Rh5Sc2B2Ge (P4/mbm), Sc-site Ti (TiSc), 1 in 8 by r²SCAN => substitution energy 1.0 eV
CsCo2Se2 (I4/mmm), Te substituting for Se, 1 in 10 by PET-OMat-S (machine-learned potential) => substitution energy 0.5 eV
Ni5Nb3Sb5 (C2), Nb-site Mo (MoNb) (site 1 of 2), 1 in 6 by r²SCAN+rVV10 => substitution energy 1.6 eV
monoclinic LaTaO4 (P21/c), S substituting for O (site 4 of 4), 1 in 16 by SevenNet-l3i5 (machine-learned potential) => substitution energy 3.5 eV
SnIn2AgAu2 (P-4m2), Sn-site Pd (PdSn), 1 in 4 by HSE (remark: doubtful) => substitution energy -0.2 eV
monoclinic Ba$_{2}$ZnO$_{3}$ (C2/c), boron-for-zinc substitution, on 1 of 4 sublattice sites by GGA-PBEsol (remark: doubtful) => substitution energy -0.4 eV
HgCd3Se2Te2 (Cmm2), Te-site Sb (SbTe), 1 in 8 by GGA-PBEsol (remark: doubtful) => substitution energy 1.4 eV
Sn3Ge8Si (P3m1), Si-site As (AsSi), 1 in 4 by HSE (remark: doubtful: it includes the strain energy of another functional's geometry) => substitution energy 0.1 eV